GGA-PBE run on ordered Ba0.5Sr0.5TiO3 (Pm, No. 6) finished: calculated largest gap near EF = 1.889 eV, calculated HOMO-LUMO energy gap ΔEHL = 1.889 eV [measured: Ba0.5Sr0.5TiO3 (alloy, Pm-3m): optical gap 3.2 eV (film, spin-coated at 8000 rpm on Si(100), annealed 850 C, reflectance Tauc plot)]
GGA-PBE run on PdPtFe2(110) surface (Pmmm, No. 47), 4.3 Å film finished: net magnetization = 1.72 μB/atom
GGA-PBEsol run on NbTaHfC3(010) surface (Imm2, No. 44), 4.5 Å film finished: calculated energy gap = 0.00 eV
PBE0@PBE run on beta-gallium sesquioxide finished: calculated energy gap = 4.40 eV [measured: band gap 4.8 eV]
optB88-vdW run on Re2Hf(10-10) surface (P63/mmc, No. 194), 9.0 Å film (remark: doubtful: it includes the strain energy of another functional's geometry) finished: surface energy σ = 3.09 J/m2
GGA-PBE run on WTaGe2Si2, film with its surfaces parallel to the (100) planes, about 8 Å thick (on the ordered crystal's own axes), with C for the outermost Ge finished: density of electronic states g(E) within roughly 0.2 eV on either side of the Fermi level = 0.525 states/eV per atom
GGA-PBE run on ZnSiSb2 (P3m1), (11-20) surface, 6.5 Å film finished: density of electronic states g(E) within roughly 0.2 eV on either side of the Fermi level = 0.588 states/eV per atom
MACE-MPA-0 (machine-learned potential) run on YLi2 (Fd-3m, No. 227), neutral O_{i}, 24-atom cell, Y-rich finished: ΔEf = -5.79 eV
LDA run on ordered W0.75Mo0.25Se2 (Pmm2, No. 25), neutral V_{W} (site 3 of 3), 24-atom cell finished: calculated HOMO-LUMO energy gap ΔEHL = 0.000 eV
GGA-PBEsol run on Cd3SSeTe(010) surface (Imm2, No. 44), 11.1 Å film (remark: doubtful: it includes the strain energy of another functional's geometry) finished: surface energy σ = 0.32 J/m2
GGA-PBE run on NbTa2C3 (C2/m, No. 12) finished: density of electronic states g(E) within roughly 0.4 eV on either side of the Fermi level = 0.328 states/eV per atom
GGA-PBE run on NbNa2SbO6 (R3, No. 146), neutral V_{O} (3-fold site), 40-atom cell, from the pure elements finished: ΔEf = 3.64 eV
r²SCAN run on fluorite-type CoSi2 (Fm-3m), Zn substituting for Co, 1 in 8 finished: substitution energy = 2.13 eV
GGA-PBE run on BiK6SbS8 (Cm, No. 8), Sr_{K} (site 1 of 4), 16.7% Sr finished: calculated largest gap near EF = 1.110 eV, calculated HOMO-LUMO energy gap ΔEHL = 0.117 eV
PET-OMat-S (machine-learned potential) run on EuAl2Ga2 (I4/mmm) finished: formation energy per atom = -0.43 eV atom⁻¹
GGA-PBE run on AlBiTi2O6 (R3, No. 146) (remark: doubtful: it includes the strain energy of another functional's geometry) finished: formation energy per atom = -2.47 eV atom⁻¹